Computed values

Calculations on PtLi2H2 [I4/mmm] with LDA yield a density of states N(E) averaged over approximately E<sub>F</sub> ± 0.4 eV of 0.107 states/eV per atom. Calculations on WTa<sub>2</sub>Al<sub>9</sub> intermetallic [Fmmm] with PBE yield a density of states N(E) averaged over approximately E<sub>F</sub> ± 0.4 eV of 0.284 states/eV per atom. With PBE, we obtain for a neutral H interstitial in RhPt [R-3m] (32-atom cell) a density of states N(E) averaged over approximately E<sub>F</sub> ± 0.4 eV of 1.474 states/eV per atom. Calculations on Ti<sub>2</sub>CN [P4/mmm] with PW91 yield a density of states N(E) averaged over approximately E<sub>F</sub> ± 0.4 eV of 0.300 states/eV per atom. Calculations on copper incorporated on the nickel sublattice (Cu<sub>Ni</sub>) (site 1 of 4) in Fe<sub>2</sub>PtNi<sub>9</sub> intermetallic [P4/mmm] (5.56% Cu doping) with PW91 yield a density of states N(E) averaged over approximately E<sub>F</sub> ± 0.4 eV of 1.038 states/eV per atom, a DOS spin polarization near E<sub>F</sub> of -48.36 %, a net spin magnetisation per cell of 21.58 μ_B and a largest local magnetic moment (spin contribution) of 2.830 μ_B. With LDA, we obtain for W<sub>2</sub>CuAl<sub>5</sub> intermetallic [Cmmm] (+1.6% biaxial strain in the (110) plane) a density of states N(E) averaged over approximately E<sub>F</sub> ± 0.4 eV of 0.192 states/eV per atom. With PBE, we obtain for monoclinic Nb6C5 [C2/m] a density of states N(E) averaged over approximately E<sub>F</sub> ± 0.4 eV of 0.353 states/eV per atom. With AM05, we obtain for a sheet of ordered Mo<sub>0.5</sub>W<sub>0.5</sub>Te<sub>2</sub> a density of states N(E) averaged over approximately E<sub>F</sub> ± 0.4 eV of 0.260 states/eV per atom.